Pt5Rh2Ru7 in P3m1, No. 156, Au substitutional on Pt (Au_Pt) (site 2 of 5), 6.67% Au by DFT-r2SCAN → electronic density of states near the Fermi level (within about 0.4 eV) 1.135 states/eV per atom
Au3La3Zn8 in P-1, No. 2 by SG4 → electronic density of states near the Fermi level (within about 0.4 eV) 0.530 states/eV per atom
Hf3S5Te in P3m1, No. 156, Se substitutional on Te (Se_Te), 1 in 4 by HSE06+D3(BJ) (remark: doubtful) → electronic density of states near the Fermi level (within about 0.4 eV) 0.115 states/eV per atom
Cu3GeMg2 in P6_3/mmc, No. 194, Cd substitutional on Mg (Cd_Mg), 1 in 12 by AM05 → electronic density of states near the Fermi level (within about 0.4 eV) 0.214 states/eV per atom
W4AlSe8 in F-43m, Br substituting for Se (4-fold site), 1 in 16 by DFT-r2SCAN (remark: doubtful: the cells may differ in a second way, such as a distortion that only some of them made, so their differences needn't come from the stated change) → electronic density of states near the Fermi level (within about 0.4 eV) 0.402 states/eV per atom
Ca2BiAs in P4/mmm, neutral Bi vacancy, 32-atom cell by DFT (LDA) → electronic density of states near the Fermi level (within about 0.4 eV) 0.449 states/eV per atom
L12 MnNi3, Mo substitutional on Ni (Mo_Ni), 16.7% Mo by optPBE-vdW (remark: doubtful: the average over energy may be far from the value at the Fermi level itself, and can even change the other way) → electronic density of states near the Fermi level (within about 0.4 eV) 0.998 states/eV per atom, spin polarisation of the electronic states near the Fermi level -11.00 %
Y6Al2O in Fm-3m, Ge substituting for Al, 25% Ge by DFT-r2SCAN → electronic density of states near the Fermi level (within about 0.4 eV) 0.910 states/eV per atom